Calculated properties

At the DFT-PBEsol level, cubic HfO2 shows an energy relative to the Pca21 phase of 41.00 meV/atom.